{"compound": "monoclinic lead zirconium oxide (PbZrO3)", "space_group": "P21/m, no. 11", "system": "12 GPa", "method": "DD-RSH-CAM", "theoretical smallest direct gap [eV]": 4.444}
{"compound": "Cd4Zn4S7Se", "space_group": "P3m1", "method": "BLYP", "remark": "doubtful: it includes the strain energy of another functional's geometry", "energy of formation [eV/atom]": -0.71}
{"compound": "LaSc2InN4", "space_group": "Pmmm", "method": "DFT-HSE06", "theoretical band gap [eV]": 0.87}
{"compound": "orthorhombic barium selenide (BaSe3)", "space_group": "Cmcm, no. 63", "method": "DFT-PBEsol", "shear modulus (Hill average) [GPa]": 8.47, "Young's modulus (Hill average) [GPa]": 22.37, "Poisson's ratio (Hill average)": 0.320, "longitudinal speed of sound in a polycrystal [km/s]": 2.572, "transverse speed of sound in a polycrystal [km/s]": 1.323, "elastic Debye temperature [K]": 138.8}
{"compound": "orthorhombic intermetallic VPd2", "space_group": "Cmcm, no. 63", "method": "DFT (LDA)", "density of states within about 0.2 eV of the Fermi level [states/eV per atom]": 1.037, "spin polarisation near the Fermi level [%]": -10.47, "largest spin moment on one atom [μB]": 0.286}
{"compound": "Ag4Br2I5Cl", "space_group": "Cm", "method": "r2SCAN+D3(BJ)", "mean distance from Cl to its 2 nearest neighbours [Å]": 2.486, "mean distance from I to its 2 nearest neighbours [Å]": 2.791}
{"compound": "tetragonal PbSiP2", "space_group": "I-42d, no. 122", "system": "lattice fixed to that of CdSiP2", "method": "DFT-PBEsol", "lowest optical phonon at the zone centre (negative if imaginary) [cm⁻¹]": -90.15}
{"compound": "tetragonal HfZrGe2O8", "space_group": "I-4m2, no. 119", "system": "+1.6% (100) biaxial strain", "method": "DD-r2SCANH", "theoretical smallest direct gap [eV]": 7.173}
{"compound": "KHgInBr6", "space_group": "P312", "method": "PBEsol+D3(BJ)", "remark": "doubtful", "hole mass (harmonic mean over directions) [m_e]": 3.437}
{"compound": "trigonal Mo2STe3", "space_group": "P-3m1, no. 164", "system": "biaxially strained by -3% in the (0001) plane, cell otherwise fixed", "method": "BEEF-vdW", "lowest optical phonon at the zone centre (negative if imaginary) [cm⁻¹]": 14.31}
{"compound": "CuInGa4S8", "space_group": "P-42m", "method": "DFT-r2SCAN", "mean electron mass [m_e]": 0.23}
{"compound": "RuCuAl6", "space_group": "Fm-3m", "method": "SCAN", "volume [Å³/atom]": 14.2}
{"compound": "rhombohedral indium gallium aluminum oxide (InGa2AlO6)", "space_group": "R-3, no. 148", "method": "DFT-r2SCAN", "mean electron mass [m_e]": 0.29}
{"compound": "SrAu2Al", "space_group": "R-3m", "method": "optB88-vdW", "energy of formation [eV/atom]": -0.71}
{"compound": "NaS", "space_group": "P-1", "system": "on the lattice of NaSe", "method": "GW (G0W0 from HSE06)", "theoretical smallest direct gap [eV]": 4.197}
{"compound": "hexagonal yttrium aluminum germanide (YAlGe)", "space_group": "P-6m2, no. 187", "method": "DFT-PBEsol", "energy of formation [eV/atom]": -0.66}
{"compound": "MgYAuGa", "space_group": "F-43m", "method": "DFT-HSE06", "remark": "without LO-TO splitting", "top optical phonon [cm-1]": 210}
{"compound": "Ir2P2TeS", "space_group": "P21", "method": "DFT-r2SCAN", "hole mass (harmonic mean over directions) [m_e]": 0.512, "highest zone-centre vibration of the computed cell [cm⁻¹]": 426.2, "energy of mixing from IrPTe and IrPS in the P213 structure [meV/atom]": 91.10}
{"compound": "Ba2Ca2InGa3Al4", "space_group": "I4mm", "method": "PET-OMat-S (machine-learned potential)", "elastic constant C44 [GPa]": 17.49, "Poisson's ratio (Hill average)": 0.229, "longitudinal speed of sound in a polycrystal [km/s]": 3.700, "transverse speed of sound in a polycrystal [km/s]": 2.194, "elastic Debye temperature [K]": 240.9}
{"compound": "orthorhombic niobium vanadium silicide (NbV2Si6)", "space_group": "C222, no. 21", "method": "DFT-PBEsol", "remark": "without LO-TO splitting", "top optical phonon [cm-1]": 434}
{"compound": "monoclinic Ag2Ge4Sb5As", "space_group": "Cm, no. 8", "method": "HSEsol+SOC", "theoretical band gap [eV]": 0.00}
{"compound": "rock-salt CdS", "space_group": "Fm-3m, no. 225", "system": "+1% [111] uniaxial strain", "method": "DFT-PBEsol", "remark": "doubtful: the gap is so narrow that the bands may be crossed or inverted", "theoretical band gap [eV]": 0.06, "observed": "unstrained CdS (P63mc): band gap = 2.4 eV (295 K)"}
{"compound": "monoclinic zirconium molybdenum titanium silicide (Zr2MoTiSi4)", "space_group": "Pm, no. 6", "method": "MACE-MPA-0 (machine-learned potential)", "lowest optical phonon at the zone centre (negative if imaginary) [cm⁻¹]": 117.5}
{"compound": "orthorhombic indium gallium aluminum antimonide (InGaAl3Sb5)", "space_group": "Imm2, no. 44", "method": "DFT-PBEsol", "energy of formation [eV/atom]": -0.10}
{"compound": "cubic silver arsenide (Ag3As)", "space_group": "Pm-3m, no. 221", "method": "DFT-r2SCAN", "energy of formation [eV/atom]": 0.31}
{"compound": "monoclinic Hg2Ga2S3Se", "space_group": "Cm, no. 8", "method": "DFT-r2SCAN", "density of states within about 0.2 eV of the Fermi level [states/eV per atom]": 0.371}
{"compound": "monoclinic Zn2Ga2Sn2Bi5Sb", "space_group": "C2, no. 5", "method": "PET-OMat-S (machine-learned potential)", "transverse speed of sound in a polycrystal [km/s]": 1.557, "elastic Debye temperature [K]": 158.4}
{"compound": "tetragonal intermetallic Ti3Mo2", "space_group": "I4/mmm, no. 139", "method": "DFT-HSE06", "bulk modulus [GPa]": 154}
{"compound": "rhombohedral Pb5S3Se2", "space_group": "R-3m, no. 166", "method": "DFT (LDA)", "remark": "doubtful: the gap is so narrow that the bands may be crossed or inverted", "theoretical band gap [eV]": 0.02}
{"compound": "RbIrF6", "space_group": "R-3m", "method": "DFT-HSE06", "energy of formation [eV/atom]": -2.03}
{"compound": "CsKH2I4", "space_group": "I422", "method": "DFT (LDA)", "elastic constant C13 [GPa]": 9.47, "elastic constant C33 [GPa]": 14.71, "elastic constant C44 [GPa]": 3.07, "Poisson's ratio (Hill average)": 0.361, "longitudinal speed of sound in a polycrystal [km/s]": 2.188, "transverse speed of sound in a polycrystal [km/s]": 1.021}
{"compound": "CaCuSiGe2", "space_group": "I4mm", "method": "DFT-PBEsol", "remark": "without LO-TO splitting", "top optical phonon [cm-1]": 360}